cubic NbC, under 4.5 GPa | PBE | electronic DOS in a window of about ±0.2 eV centered on the Fermi energy 0.354 states/eV per atom | average Fermi velocity 8.276 10⁵ m/s | direction-averaged Drude plasma frequency 7.679 eV | direction-averaged ρλ 6.980 10⁻¹⁶ Ω m²
Ag5CuSn2 [Pmm2], +2.25% shear, axes [010] and [100] | PBE+D3 | electronic DOS in a window of about ±0.2 eV centered on the Fermi energy 0.286 states/eV per atom